Relaxed structures from a DFT study of CH2CHCH2O adsorbed on Ni(111)

They can include metastable forms and reference structures, such as a clean host or a free molecule. Learned potentials proposed many of the starting structures, and made any amorphous part.

A slab (C3H5Ni64O, net moment 39.4 μB), relaxed in rev-vdW-DF2 with the first 32 atoms held:
73
Lattice="9.8909 0 0 -4.9455 8.5658 0 0 0 22.5" pbc="T T F"
Ni 0 0 6
Ni 2.473 0 6
Ni 4.946 0 6
Ni 7.418 0 6
Ni -1.236 2.141 6
Ni 1.236 2.141 6
Ni 3.709 2.141 6
Ni 6.182 2.141 6
Ni -2.473 4.283 6
Ni 0 4.283 6
Ni 2.473 4.283 6
Ni 4.946 4.283 6
Ni -3.709 6.424 6
Ni -1.236 6.424 6
Ni 1.236 6.424 6
Ni 3.709 6.424 6
Ni 0 1.428 8.019
Ni 2.473 1.428 8.019
Ni 4.946 1.428 8.019
Ni 7.418 1.428 8.019
Ni -1.236 3.569 8.019
Ni 1.236 3.569 8.019
Ni 3.709 3.569 8.019
Ni 6.182 3.569 8.019
Ni -2.473 5.71 8.019
Ni 0 5.71 8.019
Ni 2.473 5.71 8.019
Ni 4.946 5.71 8.019
Ni -3.709 7.852 8.019
Ni -1.236 7.852 8.019
Ni 1.236 7.852 8.019
Ni 3.709 7.852 8.019
Ni 1.239 0.71 10.03
Ni 3.718 0.71 10.018
Ni 8.656 0.711 10.023
Ni -0.011 2.848 10.045
Ni 2.475 2.857 10.013
Ni 4.956 2.852 10.023
Ni -1.246 4.982 10.048
Ni 1.239 4.997 10.026
Ni 3.724 4.987 10.038
Ni 6.187 4.984 10.034
Ni -2.464 7.131 10.024
Ni 0.006 7.138 10.027
Ni 4.948 7.135 10.025
Ni 2.474 7.154 10.049
Ni 6.191 0.727 10.065
Ni 7.42 2.844 10.056
Ni 1.267 2.147 12.013
Ni 3.674 2.13 11.99
Ni 0.017 4.286 12.025
Ni 2.467 4.284 12.02
Ni -3.692 6.442 12.005
Ni -1.226 6.422 12.028
Ni 1.238 6.419 12.027
Ni 3.716 6.405 12.013
Ni -4.891 8.535 12.026
Ni -0.015 8.543 12.022
Ni -2.455 8.557 12.024
Ni -1.173 2.131 12.069
Ni 6.118 2.135 12.121
Ni -2.457 4.294 12.074
Ni 4.931 4.296 12.066
Ni 2.489 8.539 12.093
O 8.254 0.97 13.539
C 6.189 3.52 13.715
H 5.283 4.117 13.995
H 7.121 4.08 13.995
C 6.154 2.13 14.106
H 5.208 1.759 14.517
C 7.398 1.433 14.605
H 7.123 0.554 15.211
H 8.005 2.116 15.23

A slab (C3H5Ni64O, net moment 39.6 μB), relaxed in rev-vdW-DF2 with the first 32 atoms held:
73
Lattice="9.8909 0 0 -4.9455 8.5658 0 0 0 22.5" pbc="T T F"
Ni 0 0 6
Ni 2.473 0 6
Ni 4.946 0 6
Ni 7.418 0 6
Ni -1.236 2.141 6
Ni 1.236 2.141 6
Ni 3.709 2.141 6
Ni 6.182 2.141 6
Ni -2.473 4.283 6
Ni 0 4.283 6
Ni 2.473 4.283 6
Ni 4.946 4.283 6
Ni -3.709 6.424 6
Ni -1.236 6.424 6
Ni 1.236 6.424 6
Ni 3.709 6.424 6
Ni 0 1.428 8.019
Ni 2.473 1.428 8.019
Ni 4.946 1.428 8.019
Ni 7.418 1.428 8.019
Ni -1.236 3.569 8.019
Ni 1.236 3.569 8.019
Ni 3.709 3.569 8.019
Ni 6.182 3.569 8.019
Ni -2.473 5.71 8.019
Ni 0 5.71 8.019
Ni 2.473 5.71 8.019
Ni 4.946 5.71 8.019
Ni -3.709 7.852 8.019
Ni -1.236 7.852 8.019
Ni 1.236 7.852 8.019
Ni 3.709 7.852 8.019
Ni 1.241 0.723 10.037
Ni 3.701 0.702 10.046
Ni 6.187 0.713 10.022
Ni 8.669 0.709 10.05
Ni 0.009 2.846 10.038
Ni 2.464 2.841 10.046
Ni 7.434 2.844 10.037
Ni 4.949 2.851 10.023
Ni -1.223 4.987 10.035
Ni 1.237 4.989 10.034
Ni 3.715 4.987 10.018
Ni 6.19 5.012 10.05
Ni -2.471 7.138 10.034
Ni 0.005 7.136 10.023
Ni 2.479 7.136 10.022
Ni 4.954 7.134 10.022
Ni 3.742 2.15 12.017
Ni 6.188 2.136 12.022
Ni 2.506 4.3 12.009
Ni 4.951 4.272 12.027
Ni 7.409 4.283 12.016
Ni -1.2 6.407 12.009
Ni 1.243 6.425 12.026
Ni 3.687 6.401 12.007
Ni 4.905 8.537 12.019
Ni 0.018 8.562 12.023
Ni 2.459 8.557 12.017
Ni 2.522 0.011 12.054
Ni 8.647 2.145 12.072
Ni 0.007 4.289 12.057
Ni 6.191 6.38 12.084
Ni 1.26 2.182 12.155
O -3.723 8.134 13.424
C 0.067 2.673 13.806
H -0.908 2.17 14.029
C 1.256 1.932 14.137
H 0.047 3.738 14.114
C 1.194 0.476 14.558
H 2.092 2.502 14.557
H 0.262 0.264 15.113
H 2.056 0.227 15.197

A slab (C3H5Ni64O, net moment 39.4 μB), relaxed in rev-vdW-DF2 with the first 32 atoms held:
73
Lattice="9.8909 0 0 -4.9455 8.5658 0 0 0 22.5" pbc="T T F"
Ni 0 0 6
Ni 2.473 0 6
Ni 4.946 0 6
Ni 7.418 0 6
Ni -1.236 2.141 6
Ni 1.236 2.141 6
Ni 3.709 2.141 6
Ni 6.182 2.141 6
Ni -2.473 4.283 6
Ni 0 4.283 6
Ni 2.473 4.283 6
Ni 4.946 4.283 6
Ni -3.709 6.424 6
Ni -1.236 6.424 6
Ni 1.236 6.424 6
Ni 3.709 6.424 6
Ni 0 1.428 8.019
Ni 2.473 1.428 8.019
Ni 4.946 1.428 8.019
Ni 7.418 1.428 8.019
Ni -1.236 3.569 8.019
Ni 1.236 3.569 8.019
Ni 3.709 3.569 8.019
Ni 6.182 3.569 8.019
Ni -2.473 5.71 8.019
Ni 0 5.71 8.019
Ni 2.473 5.71 8.019
Ni 4.946 5.71 8.019
Ni -3.709 7.852 8.019
Ni -1.236 7.852 8.019
Ni 1.236 7.852 8.019
Ni 3.709 7.852 8.019
Ni 3.709 0.709 10.02
Ni 6.18 0.704 10.048
Ni 8.646 0.704 10.038
Ni 0.004 2.854 10.024
Ni 2.469 2.856 10.018
Ni 4.949 2.851 10.022
Ni 7.425 2.852 10.022
Ni -1.231 5.009 10.045
Ni 1.238 5.012 10.049
Ni 3.713 4.999 10.032
Ni 6.188 4.994 10.023
Ni -2.466 7.138 10.033
Ni 0.013 7.131 10.036
Ni 2.466 7.133 10.042
Ni 4.938 7.133 10.034
Ni 1.254 0.699 10.054
Ni 0.012 0.006 12.019
Ni 4.951 0.055 12.013
Ni -1.235 2.139 12.024
Ni 1.232 2.142 12.029
Ni 3.707 2.176 12.005
Ni 6.192 2.159 12.016
Ni 0.003 4.25 12.018
Ni 2.483 4.249 12.01
Ni 4.955 4.277 12.026
Ni 7.419 4.269 12.023
Ni -1.241 6.375 12.046
Ni 6.157 6.403 12.008
Ni 2.438 0.018 12.093
Ni 7.436 0.004 12.073
Ni 3.721 6.413 12.054
Ni 1.268 6.387 12.167
O -1.001 7.74 13.405
C 2.251 7.169 13.836
H 3.177 6.647 14.142
H 2.309 8.263 14.053
C 1.008 6.518 14.15
H 1.069 5.507 14.568
C -0.224 7.308 14.554
H 0.056 8.219 15.114
H -0.884 6.689 15.183

A slab (C3H5Ni64O, net moment 39.6 μB), relaxed in rev-vdW-DF2 with the first 32 atoms held:
73
Lattice="9.8909 0 0 -4.9455 8.5658 0 0 0 22.5" pbc="T T F"
Ni 0 0 6
Ni 2.473 0 6
Ni 4.946 0 6
Ni 7.418 0 6
Ni -1.236 2.141 6
Ni 1.236 2.141 6
Ni 3.709 2.141 6
Ni 6.182 2.141 6
Ni -2.473 4.283 6
Ni 0 4.283 6
Ni 2.473 4.283 6
Ni 4.946 4.283 6
Ni -3.709 6.424 6
Ni -1.236 6.424 6
Ni 1.236 6.424 6
Ni 3.709 6.424 6
Ni 0 1.428 8.019
Ni 2.473 1.428 8.019
Ni 4.946 1.428 8.019
Ni 7.418 1.428 8.019
Ni -1.236 3.569 8.019
Ni 1.236 3.569 8.019
Ni 3.709 3.569 8.019
Ni 6.182 3.569 8.019
Ni -2.473 5.71 8.019
Ni 0 5.71 8.019
Ni 2.473 5.71 8.019
Ni 4.946 5.71 8.019
Ni -3.709 7.852 8.019
Ni -1.236 7.852 8.019
Ni 1.236 7.852 8.019
Ni 3.709 7.852 8.019
Ni 1.249 0.704 10.049
Ni 3.719 0.709 10.021
Ni 8.673 0.705 10.037
Ni 0.003 2.851 10.022
Ni 2.479 2.851 10.022
Ni 4.958 2.856 10.019
Ni 7.424 2.855 10.023
Ni -1.229 5.009 10.044
Ni 1.242 4.993 10.023
Ni 3.717 4.999 10.033
Ni 6.191 5.013 10.049
Ni -2.477 7.13 10.036
Ni 0.003 7.138 10.033
Ni 2.488 7.132 10.034
Ni 4.96 7.135 10.04
Ni 6.173 0.699 10.052
Ni 7.416 0.007 12.017
Ni 2.478 0.052 12.015
Ni -1.228 2.139 12.022
Ni 6.196 2.142 12.027
Ni 1.238 2.159 12.016
Ni 3.72 2.174 12.006
Ni 4.949 4.248 12.01
Ni 0.014 4.268 12.022
Ni 2.477 4.277 12.026
Ni 7.429 4.25 12.018
Ni -1.218 6.374 12.049
Ni 1.272 6.401 12.009
Ni 4.991 0.015 12.09
Ni 9.885 0.004 12.073
Ni 3.708 6.415 12.054
Ni 6.161 6.387 12.164
O -1.465 7.734 13.411
C 5.167 7.172 13.829
H 5.111 8.267 14.047
C -3.482 6.52 14.147
H 4.24 6.65 14.133
H 6.345 5.509 14.564
C -2.252 7.308 14.556
H -2.533 8.222 15.11
H -1.597 6.691 15.191

A slab (C3H5Ni64O, net moment 39.4 μB), relaxed in rev-vdW-DF2 with the first 32 atoms held:
73
Lattice="9.8909 0 0 -4.9455 8.5658 0 0 0 22.5" pbc="T T F"
Ni 0 0 6
Ni 2.473 0 6
Ni 4.946 0 6
Ni 7.418 0 6
Ni -1.236 2.141 6
Ni 1.236 2.141 6
Ni 3.709 2.141 6
Ni 6.182 2.141 6
Ni -2.473 4.283 6
Ni 0 4.283 6
Ni 2.473 4.283 6
Ni 4.946 4.283 6
Ni -3.709 6.424 6
Ni -1.236 6.424 6
Ni 1.236 6.424 6
Ni 3.709 6.424 6
Ni 0 1.428 8.019
Ni 2.473 1.428 8.019
Ni 4.946 1.428 8.019
Ni 7.418 1.428 8.019
Ni -1.236 3.569 8.019
Ni 1.236 3.569 8.019
Ni 3.709 3.569 8.019
Ni 6.182 3.569 8.019
Ni -2.473 5.71 8.019
Ni 0 5.71 8.019
Ni 2.473 5.71 8.019
Ni 4.946 5.71 8.019
Ni -3.709 7.852 8.019
Ni -1.236 7.852 8.019
Ni 1.236 7.852 8.019
Ni 3.709 7.852 8.019
Ni 1.228 0.702 10.045
Ni 3.712 0.711 10.024
Ni 8.658 0.707 10.033
Ni 0.006 2.851 10.023
Ni 2.479 2.851 10.022
Ni 4.949 2.867 10.039
Ni 7.419 2.863 10.034
Ni -1.237 4.992 10.032
Ni 1.242 4.995 10.022
Ni 3.716 5.003 10.048
Ni 6.183 5.004 10.042
Ni -2.485 7.128 10.049
Ni -0.002 7.141 10.018
Ni 2.477 7.14 10.02
Ni 4.959 7.13 10.036
Ni 6.203 0.705 10.054
Ni 0.04 0.028 12.046
Ni 2.502 0.013 12.018
Ni 4.942 0.003 12.029
Ni 1.248 2.147 12.023
Ni 3.711 2.141 12.024
Ni 6.182 2.128 12.019
Ni -1.231 2.173 12.008
Ni 0.01 4.277 12.026
Ni 2.462 4.264 12.016
Ni -1.202 6.431 12.01
Ni 1.205 6.409 12.005
Ni 3.664 6.391 12.013
Ni 7.385 0.021 12.092
Ni -2.457 4.277 12.053
Ni 4.951 4.265 12.074
Ni -3.661 6.415 12.167
O 3.924 7.703 13.406
C 6.04 5.172 13.835
H 5.118 4.578 14.05
H 6.952 4.629 14.143
C 5.987 6.575 14.149
H -2.997 7.022 14.57
C 4.691 7.252 14.554
H 4.043 6.559 15.121
H 4.902 8.137 15.175
